| crystal | space group | case | theory | result |
|---|---|---|---|---|
| AlBNP | #187 | neutral B vacancy defect, 48-atom supercell, +1.5% in-plane biaxial strain, (0001)-oriented in the ordered crystal's frame | PBE+D3(BJ) | avg. 1NN radial relaxation around the defect (+ outward, − inward) -0.080 angstrom; maximum displacement of a host atom from its unrelaxed position 0.115 angstrom |
| Ni3Ga4 intermetallic | #12 | - | PBE | min. internuclear distance 2.426 angstrom |
| CdMg3Se4 (cadmium magnesium selenide) | #215 | - | PBE | cell volume per atom 27.6 Å^3/atom |
| Ga2SeTe | #187 | - | PBE+D3 | E_form -0.45 eV per atom |